We ran rev-vdW-DF2 on an ordered monolayer of the phosphonic acid C6H2F5O3P (R-PO(OH)2 → RPO3H* + H*, R = pentafluorophenyl, H* on a surface anion) on bare wurtzite ZnO(10-10) (3.98 molecules/nm², 2 per cell) (remark: not checked against measurements; protons moved, so the layer isn't quite the equation's product) and found that its reaction energy per molecule relative to the uncoated surface and gas-phase molecules (negative = favorable) is -3.20 eV and its area-normalised energy of reaction between the uncoated substrate and the vapour (negative when exothermic) is -12.7 eV/nm².